DFT results

Formula  Symmetry  System  Functional  Remark  Result
ordered Zr₀.₅Ti₀.₅S₃  No. 6  300 K  r2SCAN+rVV10  -  median speed (heat carriers along the best direction) 2.7 km/s; median lifetime (heat carriers along the best direction) 9.0 ps
spinel CuCr₂Se₄  -  -  GGA-PBEsol  -  electron phonon coupling lambda (carriers by spin, minority) 0.086; transport electron phonon coupling (carriers by spin, minority) 0.086
titanium monoboride  No. 62  -  r²SCAN  -  thermal pressure at 300 K (a) 3.6 MPa/K; thermal pressure at 300 K (b) 3.8 MPa/K; thermal pressure at 300 K (c) 3.9 MPa/K
Y₃Co₂Ge₄  No. 12  -  r²SCAN  -  mean on site force constant (Y) 119 N/m; mean on site force constant (Co) 131 N/m; mean on site force constant (Ge) 127 N/m
hexagonal WO3  P6/mmm  -  HSE06 + SOC  -  undoped conductivity over relaxation time (900 K) 0.00068 ×10¹⁸ per Ω m s
ordered Ba₀.₂₅Sr₀.₇₅ZrO₃  No. 6  -  r²SCAN  -  electron Frohlich coupling 2.53; electron polaron binding 188 meV; electron polaron mass 1.2 m_e; mean longitudinal polar phonon 72 meV
Ba₇Bi₄O  No. 12  electrons in the conduction band  r2SCAN + SOC  The undoped crystal's own electrons and holes change the coefficient by 10 μV/K or more up to 10¹⁸ per cm³ at 900 K, and the second set's often at heavier doping and lower temperature too. Those values hang on the gap, and on giving electrons and holes the same relaxation time. r2SCAN usually makes a gap too narrow. HSE06 gives these bands a gap of 1.09 eV  Seebeck coefficient at 300 K (doping 1e+18 per cm³) -594 μV/K; Seebeck coefficient at 300 K (doping 1e+19 per cm³) -396 μV/K; Seebeck coefficient at 300 K (doping 1e+20 per cm³) -208 μV/K; Seebeck coefficient at 300 K (doping 1e+21 per cm³) -54 μV/K
Ta₅Mo₄Mn  No. 123  -  r²SCAN  -  plasma energy 6.7 eV; root mean square Fermi speed 0.77 ×10⁶ m/s; states of both spins at Fermi level 0.47 per eV per atom; electron phonon coupling lambda 0.22; transport electron phonon coupling 0.22; phonon energy below which half of the transport coupling lies 21 meV
NaGaH₃BP₂O₁₀  No. 15  holes  HSE06 + SOC  The holes are so heavy that they may hop rather than move in bands, which the calculation assumes  Seebeck coefficient at 300 K (doping 1e+18 per cm³) 780 μV/K; Seebeck coefficient at 300 K (doping 1e+19 per cm³) 581 μV/K; Seebeck coefficient at 300 K (doping 1e+20 per cm³) 383 μV/K; Seebeck coefficient at 300 K (doping 1e+21 per cm³) 189 μV/K
Sr₂ScAlS₅  No. 36  -  r²SCAN  -  mean on site force constant (Sr) 77 N/m; mean on site force constant (Sc) 136 N/m; mean on site force constant (Al) 201 N/m; mean on site force constant (S) 116 N/m
platinum(II) sulfide  No. 131  -  r²SCAN  -  highest polar longitudinal frequency 406 cm-1
YWB₄  No. 55  -  r²SCAN  -  thermal pressure at 300 K (a) 3.5 MPa/K; thermal pressure at 300 K (b) 3.6 MPa/K; thermal pressure at 300 K (c) 3.1 MPa/K
zircon-type scandium vanadate  -  holes  r2SCAN + SOC  -  Seebeck coefficient at 900 K (doping 1e+18 per cm³) 835 μV/K; Seebeck coefficient at 900 K (doping 1e+19 per cm³) 637 μV/K; Seebeck coefficient at 900 K (doping 1e+20 per cm³) 440 μV/K; Seebeck coefficient at 900 K (doping 1e+21 per cm³) 250 μV/K
cadmium metaarsenate  No. 162  -  r²SCAN  -  electronic permittivity 3.77; ionic permittivity 6.74; refractive index 1.94; birefringence 0.140; reflectance below the gap 0.102; electronic polarisability 11.4 Å³ per formula unit
Lu₂V₂O₇  No. 1  -  r2SCAN+U and HSE06  signs depend on the cell's orientation  piezoelectric stress coefficient (e21) 0.04 C/m²; piezoelectric stress coefficient (e22) 0.03 C/m²; piezoelectric stress coefficient (e23) -0.10 C/m²; piezoelectric stress coefficient (e24) -0.04 C/m²; piezoelectric stress coefficient (e25) 0.13 C/m²; piezoelectric stress coefficient (e26) -0.02 C/m²
CuZn2(AsO4)2  P-1  -  r²SCAN  -  percent change of axes for 1 percent of volume (a) 0.20; percent change of axes for 1 percent of volume (b) 0.35; percent change of axes for 1 percent of volume (c) 0.38